compound; space group; theory; elastic constant C13 [GPa]; elastic constant C33 [GPa]; elastic constant C44 [GPa]; Poisson's ratio (Hill average); longitudinal speed of sound in a polycrystal [km/s]; transverse speed of sound in a polycrystal [km/s]
LiCuAl2Se4; I-4; DFT-PBEsol; 46.41; 75.37; 30.89; 0.318; 4.525; 2.336